First-principles data

We ran DFT (r2SCAN) on the Si–Si complex (SiHf–SiHf) in hafnium(IV) silicate (I41/amd) (charge +3, C1 symmetry, atom: one of the defect's two Si, with 4 O as neighbours) (remark: further local modes may be missing) and found that its on-site force constant along the stiffest axis (all other atoms fixed) is 66.9 eV/Å², its on-site force constant along the intermediate principal axis (all other atoms fixed) is 40.0 eV/Å² and its on-site IFC (softest axis, other atoms fixed) is 26.1 eV/Å².
We ran hybrid DFT (HSE06) on Y on Hf's site in HfZrO4 (Pc) (polar orthorhombic phase, Hf and Zr in alternate (001) planes, charge +1, spin 1, about C1 symmetry, nucleus: Zr with 7 O at 2.06 to 2.24 Å, 4.21 Å from the atom with the most spin) (remark: a lower, rearranged state exists; the defect's images may have set the spin's place) and found that its ⁹¹Zr quadrupole coupling constant C_Q is 30.9 MHz, its quadrupole asymmetry parameter is 0.20, its N↑ − N↓ in the atom's Voronoi cell is -0.022 electrons, its atomic s spin population ρ_s (PAW sphere) is -0.003 electrons, its p-orbital spin population in the atom's PAW sphere is -0.001 electrons and its d-orbital spin population in the atom's PAW sphere is -0.017 electrons.
When one impact of a neutral 25 eV Xe atom on fluorinated monoclinic HfO2(-111), with 18.3 F per nm² (incident along the normal, aimed at a point 0.1 Å from the highest Hf atom, on a line that passes 0.54 Å from F 1.8 Å above the top and 0.10 Å from Hf at the top, slab at 0 K) is calculated with r²SCAN molecular dynamics (remark: the total energy wasn't well conserved; one trajectory, not a mean), the maximum recoil energy of any O target atom is 0.54 eV, the maximum recoil energy of any Hf target atom is 6.24 eV and the maximum recoil energy of any F target atom is 7.47 eV.
We ran PBEsol on HSE06 geometries on the F–Ga complex (FO–GaAl) in α-aluminum(III) oxide (R-3c) (charge 0, spin 1/2, about C1 symmetry, nucleus: O with 3 Al at 1.85 to 1.98 Å and 1 Ga at 2.02 Å, 2.02 Å from the atom with the most spin) (remark: this charge is never the stable one) and found that its isotropic part of the ¹⁷O hyperfine tensor is -18.3 MHz, its A_dip(¹⁷O) (A∥ = A_iso + 2A_dip) is -2.68 MHz, its oxygen-17 quadrupole coupling constant (QCC) is 2.14 MHz and its N↑ − N↓ in the atom's Voronoi cell is 0.016 electrons.
We ran RPBE + defect scattering theory on the O–vacancy complex (O(i)–Va(Al)) in platinum dialuminide (Fm-3m) (remark: not checked against measurements; a host atom left its site as it relaxed; spin-orbit coupling would change it; only metastable, as the same atoms are lower as a pair; another form has nearly the same energy) and found that its dρ_0/dc (c → 0) is 13.9 μΩ cm per at.%.
When the band of the O-H stretch of hydrogen-bonded OH bonded to Si (one mode per cell) at the reacting site before the step O-MoCl3(OH)* + H2O → O-MoCl2(OH)2* + HCl (earlier: MoCl5 binds at O-H and loses Cl as HCl, then H2O replaces the grafted group's Cl with OH, releasing HCl) on hydroxylated (101) face of α-cristobalite SiO2 with 4.9 OH nm⁻² present as single silanols (slab model with a cell area of 1.6 nm²) is calculated with r²SCAN+rVV10 (remark: such values missed their lab check in r2SCAN+rVV10), the harmonic vibrational wavenumber ν̃ is 3649 cm-1 and the harmonic wavenumber after deuteration (H → D) is 2658 cm-1.
When the band of the C-H stretch of CH bonded to two C (5 modes per cell) at the reacting site after the step Si-H* + SiPh(OMe)3 → Si-SiPh(OMe)2* + MeOH on 2×1-reconstructed (100) face of silicon with one hydrogen atom chemisorbed on every dimer atom (slab model with a cell area of 1.2 nm²) is calculated with DFT-PBEsol (remark: the product may have lower forms), the intensity-weighted band centre (harmonic) is 3095 cm-1.
We ran LAK on r²SCAN geometries on an In atom (bonded to 5 O; to 6 O without the defect; 2.59 Å from the defect) at an O vacancy holding two H (charge +2; as one H on metal and a hydroxyl; the missing O was bonded to 2 In and 2 Zn; nearest metals Zn at 2.2 Å, In at 2.2 Å, Zn at 2.3 Å, In at 2.6 Å and In at 2.9 Å) in In-Zn-O in the amorphous phase (In:Zn at. ratio 2:1) (remark: such values missed their lab check, which had only other elements; a learned potential made the glass; includes a lasting rearrangement of the glass; the sign means little, as η is near 1) and found that its C_Q (e²qQ/h) of ¹¹⁵In is -238 MHz.
We ran r²SCAN-D4/SMD//B3LYP-D4 on the aqueous cleavage of the Si-N bond of Si(CH3)(OH)2-NHSiH3 (a cluster model of SiCN) by HF with HCl (3 further explicit waters, etchant at 1 mol/L, its parts already together, associative path) (remark: this method missed its lab check; ωB97M-V's Si-N barriers are far below those from measured etch rates) and found that its effective activation Gibbs energy at 25 °C (maximum rise above the lowest preceding minimum, reactants included) is 24.2 kJ/mol and its common logarithm of the transition-state theory (TST) rate per bond per second with 1 molar pre-associated etchant at 25 °C is 8.6.
When a Si dangling bond (Si_3≡Si•) with added Cl near the HfSiO4/Si(001) interface (distance from interface 1 0.7 Å, within Si, upper (001) face adjoining HfSiO4) is calculated with DFT (r2SCAN) (remark: one site in one model; shallow levels aren't counted; a lower structure may be missing), the stable defect charge state q from VBM to CBM of Si is 0.00 e.
We ran DFT-PBEsol on equiatomic cobalt-iron (Pm-3m) (shear plane (112), shear direction [-1-11], remaining stresses zero) and found that its strain along the plane normal under 1.4% shear is 0.3 %, its strain along the plane normal under 3.5% shear is 0.7 %, its strain along the plane normal under 7% shear is 1.4 %, its strain along the plane normal under 10.5% shear is 2.1 %, its strain along the plane normal under 14% shear is 2.9 % and its strain along the plane normal under 17.5% shear is 3.6 %.
We ran DFT (r2SCAN) on an O atom (bonded to 3 In and 1 Ga; 2.75 Å from the defect) at an O vacancy with one H 3.6 Å away (charge -1; as H on metal; the missing O was bonded to 3 In and 1 Ga; the metals nearest to the vacant site are Ga at 1.3 Å, In at 1.7 Å, In at 2.6 Å, In at 2.6 Å and In at 3.7 Å) in amorphous In-Ga oxide (In:Ga = 3:1) (remark: such values missed their lab check; a learned potential made the glass; metals trap two of the electrons, and in HSE06 such forms are almost never as stable as charge +1) and found that its ¹⁷O NMR quadrupolar coupling parameter C_Q is 3.35 MHz and its η (EFG) is 0.49.
We ran optB88-vdW on rev-vdW-DF2 geometries on an ordered monolayer of the phosphonic acid C11H25O4P (R-PO(OH)2 → RPO3H* + ½ H2, R = 11-hydroxyundecyl) on bare Ir(111) substrate (5.24 × 10¹⁴ molecules/cm², 1 per cell) (remark: not checked against measurements; a thicker slab probably binds a little more strongly) and found that its SAM formation energy per molecule vs the unfunctionalized surface and gas-phase precursor (negative if exothermic) is -2.57 eV.
We ran DD-PBE0 on HSE06 geometries on the Mg–F complex (Mg(Si)–F(i)) in 4H-carborundum (4H polytype, charge +1, spin 1, on the quasi-cubic site of Si, about Cs symmetry, nucleus: F with 1 C at 1.45 Å and 1 Mg at 1.78 Å, part of the defect, 2.53 Å from the atom with the most spin) and found that its ¹⁹F isotropic hyperfine interaction A_iso is 28.4 MHz, its anisotropic ¹⁹F hyperfine constant b (A∥ = a + 2b) is 20.7 MHz and its N↑ − N↓ in the atom's Voronoi cell is 0.038 electrons.
We ran DFT (r2SCAN) on Nb(i) diffusion in titanium disilicide (Cmcm) (cell edges ordered a < c < b) and found that its Nb magnetic moment at the saddle point is 0 μ_B, its relaxation volume ΔV_rel at the transition state is 28.4 Å3, its d_min(Nb-Si) at the TS is 2.46 Å and its d_min(Nb-Ti) at the TS is 2.61 Å.
We ran r²SCAN+rVV10 on the reaction BH2* → BH* + H* (decomposition of an adsorbed fragment; the group's H moves to a surface C atom that is bonded to its site) at the two atoms of one dimer (C-BH2 and bare C) on diamond(001)-2×1 with the rest of the surface covered by H (1.01 nm² simulation cell) (remark: the surface rearranged as it relaxed) and found that its d(H–C) at the TS (bond formed) is 1.52 Å, its d(B–H) at the TS (bond cleaved) is 1.28 Å and its minimum possible magnitude of the imaginary frequency at the saddle point is 1111 cm-1.
When Os migration by the interstitial mechanism in MoP (P-6m2) is calculated with DFT (r2SCAN), the net Bader charge of the Os atom in the transition state is -0.37 e, the Os magnetic moment at the saddle point is 0 μ_B, the relaxation volume ΔV_rel at the transition state is 25.4 Å3, the d_min(Os-P) at the TS is 2.18 Å and the d_min(Os-Mo) at the TS is 2.23 Å.
We ran r²SCAN+rVV10 on rescaled rev-vdW-DF2 geometries on H occupying an interstitial site under the N-terminated (10-11) surface of epsilon-TaN (H coverage 9.5 atoms/nm² (8 per cell), most weakly bound atom at its most stable site 2.15–4.3 Å below the surface, the rest staying adsorbed) (remark: the same calculation in rev-vdW-DF2 missed its lab check on pure metals) and found that its energy relative to adsorbed H is 0.81 eV.
We ran r²SCAN+rVV10//rev-vdW-DF2 on the reaction Rh(EtCp)(chd)* → Rh(cyclo[C(CHCH3)CHCHCHCH])(chd)* + H* on Rh(211) precovered with 7.3 CO per nm² (1.78 nm² cell, chd: 1,3-cyclohexadiene) (remark: the same calculation in rev-vdW-DF2 missed its lab check on clean surfaces' barriers; the slab's lower magnetic state isn't used; it binds differently on the clean surface) and found that its transition-state energy relative to that on the clean surface, both referenced to the gas phase is 0.92 eV.
We ran ωB97M-V//r²SCAN+rVV10 on the reaction Ga(CH3)2* → GaCH3* + CH3* (decomposition of an adsorbed fragment; the group's CH3 moves to a surface In atom that is bonded to its site, and its Ga atom bonds to a surface P atom that is two bonds from its site) at two bonded surface atoms (In-CH3 and P-Ga(CH3)2) on otherwise bare InP(110) (1.47 nm² simulation cell) (remark: r2SCAN+rVV10 missed its lab check on barriers) and found that its forward activation energy is 0.92 eV and its activation energy of the reverse reaction is 0.46 eV.
When O-vacancy defect in a-In-W-Zn-O of metal composition In:W:Zn = 3:1:2 (atomic) (avg. over sites) is calculated with HSE06 (relaxed in HSE06) + transition-state theory with r²SCAN prefactors (remark: a learned potential made the glass; not checked against measurements), the log10 k_hop(100 °C) in s⁻¹, minimum-E_m vacancy jump, vacancy charge +2 is 4.8, the log10 k_hop(250 °C) in s⁻¹, minimum-E_m vacancy jump, vacancy charge +2 is 7.2 and the log10 k_hop(400 °C) in s⁻¹, minimum-E_m vacancy jump, vacancy charge +2 is 8.5.
When the reaction SiH3(NiPr2) → SiH3* + NiPr2* (dissociative adsorption) on uncovered AlN(10-10) surface (0.93 nm² simulation cell) is calculated with r²SCAN+rVV10, the difference in zero-point energy between the transition state and the adsorbed state is 0.00 eV, the ΔE_ZPE of the TS with respect to the separated reactants is 0.01 eV, the ZPE contribution to the adsorption energy of the precursor state before reaction is 0.01 eV and the zero-point vibrational energy (ZPVE) correction to the reaction energy of the product relative to the separated reactants is 0.01 eV.
When a Zn atom (bonded to 4 O; 3.76 Å from the defect) at an O vacancy (charge +2; the missing O was bonded to 1 Ga and 2 Zn; nearest metals Zn at 2.3 Å, Zn at 2.6 Å, Ga at 2.9 Å, Zn at 3.1 Å and Zn at 3.1 Å) in amorphous Ga-Zn oxide (Ga:Zn = 1:2) is calculated with DFT (r2SCAN) (remark: such values missed their lab check; a learned potential made the glass), the ⁶⁷Zn quadrupolar coupling constant C_Q is -23.7 MHz and the η (EFG) is 0.62.
We ran r²SCAN+rVV10 on a P interstitial (P(i)) in MgSe2Zn (P-4m2) (alloy with an ordered atomic arrangement) and found that its Bader charge on P for defect charge state q = +1 is -0.13 e, its Bader charge on P for defect charge state q = 0 is -0.57 e and its Bader charge on P for defect charge state q = -1 is -1.01 e.